Crystal & Space group & Case & Theory & Remark & Result \\
\hline
TaMo10 & C2/m & - & r²SCAN & - & length of lattice vector a 13.04 Å; lattice parameter b 4.470 Å; c 6.891 Å \\
Zn2SeTe & Cm & Br substituting for Te (site 2 of 3), 1 in 9 & r²SCAN & doubtful & ΔE$_{sub}$ 0.96 eV \\
orthorhombic Ir1 Nb1 & Pmma, #51 & Ti-for-Nb substitution (Ti$_{Nb}$) (site 2 of 2), site fraction 1/12 & r²SCAN & - & ΔE$_{sub}$ -0.43 eV \\
NaCdPS4 & I-4 & - & MACE-MPA-0 (machine-learned potential) & - & E$_f$ -0.59 eV/atom \\
(0 1 0)-oriented monoclinic Fe1 N2 Sr1 surface & P2$_1$/c, #14 & 15.3 Å thin film & r²SCAN & - & E$_{vac}$ − E$_F$ 2.47 eV \\
beta-Si$_3$N$_4$ & - & Ir-for-Si substitution (Ir$_{Si}$), site fraction 1/18 & MS-B86bl & - & total spin moment m$_s$ of the cell 0.999 μB; maximum local spin moment 0.549 μB \\
(1 1 0)-oriented monoclinic At4 Ba4 Pb1 surface & C2/m, #12 & 9.6 Å thin film & PBEsol & - & electron affinity χ 2.55 eV \\
Pd9CuBi2 & P4/mmm & Sb substituting for Bi, 1 in 4 & r2SCAN+SOC & - & density of electronic states g(E) within roughly 0.4 eV on either side of the Fermi level 0.634 states/eV per atom \\
(1 0 1)-oriented tetragonal Al1 Mn1 surface & P4/mmm, #123 & 10.7 Å thin film & r²SCAN & - & net magnetic moment μ 1.40 μB/atom \\
monoclinic Au2 Cs3 I1 & C2/c, #15 & - & HSE06 & doubtful & CBM effective mass 0.81 mₑ \\
(1 1 0)-oriented tetragonal Cd1 Sn4 Te5 surface & I4, #79 & 20.9 Å thin film & r²SCAN & - & valence band maximum below the vacuum level 4.38 eV \\
monoclinic Ba2 Ge1 Te5 & Cm, #8 & neutral native Te interstitial (Te$_{i}$), supercell of 32 atoms & PBEsol & - & maximum host-atom displacement 1.798 Å \\
monoclinic Ag1 C1 N1 O1 & P2$_1$/m, #11 & Ge-for-O substitution (Ge$_{O}$), site fraction 1/8 & r2SCAN+D3(BJ) & doubtful: the result may have an error that comes from the set-up or the analysis & maximum local spin moment 0.209 μB \\
orthorhombic Ni3 O8 V2 & Cmce, #64 & Pd-for-Ni substitution (Pd$_{Ni}$) (site 1 of 2), site fraction 1/6 & r²SCAN & doubtful: the run may have ended in a false, metastable or unconverged electronic or spin state & length of lattice vector a 5.815 Å; lattice parameter b 11.27 Å; c 8.508 Å; mean distance between the dopant and its 6 nearest neighbours 2.153 Å; lattice volume change on a per-atom basis 1.784 % \\
tetragonal Sn1 Ti1 V1 & I4/mmm, #139 & - & PBEsol & without LO-TO splitting & highest phonon wavenumber at q = 0 (without LO–TO splitting) 293 cm-1 \\
LiBaPO4 & Cc & N substituting for O (site 2 of 4), 1 in 24 & HSE06 & - & length of lattice vector a 5.230 Å; lattice parameter b 8.788 Å; c 8.631 Å; mean dopant–nearest-neighbour distance 1.626 Å; lattice volume change on a per-atom basis 0.295 % \\
cubic La1 Sc1 Zn4 & F$\bar{4}$3m, #216 & neutral Zn-on-Sc antisite defect (Zn$_{Sc}$), supercell of 24 atoms & r²SCAN & - & average outward movement of the atoms coordinating the defect site 0.027 Å; maximum host-atom displacement 0.128 Å \\
tetragonal ordered Cd$_{0.5}$Zn$_{0.5}$I$_2$ & P$\bar{4}$m2, #115 & Br-for-I substitution (Br$_{I}$) (next to 2 Cd), site fraction 1/16 & r2SCAN+rVV10 & doubtful: it includes the strain energy of another functional's geometry & ΔE$_{sub}$ -0.33 eV \\
trigonal Pt2 Se6 Sn1 & P$\bar{3}$1m, #162 & freestanding sheet, 2L & LDA & - & valence band maximum below the vacuum level 5.81 eV \\
(0 0 1)-oriented monoclinic Au6 Bi1 Sn2 surface & C2/c, #15 & 7.0 Å thin film & r²SCAN & - & density of electronic states g(E) within roughly 0.2 eV on either side of the Fermi level 0.326 states/eV per atom \\
monoclinic As4 Ga3 In5 P4 & Cm, #8 & Ru-for-Ga substitution (Ru$_{Ga}$) (site 2 of 3), site fraction 1/6 & TM & doubtful: the moment doesn't fit the electron count, so bands are partly filled on this k-mesh & total spin moment m$_s$ of the cell 0.778 μB; maximum local spin moment 0.377 μB \\
hexagonal Cu3 Ge2 La1 & P6$_3$/mmc, #194 & Si-for-Ge substitution (Si$_{Ge}$), site fraction 1/12 & r²SCAN & - & density of electronic states g(E) within roughly 0.4 eV on either side of the Fermi level 0.382 states/eV per atom \\
monoclinic Ge1 Si5 V2 W1 & C2, #5 & - & PBEsol+DMFT & - & largest local d moment surviving at long times in the paramagnet 0.235 μB; maximum instantaneous local moment of a d shell 1.841 μB; m*/m$_{band}$ 1.199 \\
monoclinic In4 Pt1 Sr1 & P2$_1$/m, #11 & - & PBEsol & - & density of electronic states g(E) within roughly 0.4 eV on either side of the Fermi level 0.369 states/eV per atom \\